Calculated properties

Crystal & Space group & Theory & Volume per atom [A^3/atom] \\
\hline
CuZn$_3$Ti$_4$N$_8$ & P1, no. 1 & r²SCAN & 12 \\
AgBi$_3$ & P$\bar{1}$, no. 2 & r2SCAN+rVV10 & 31 \\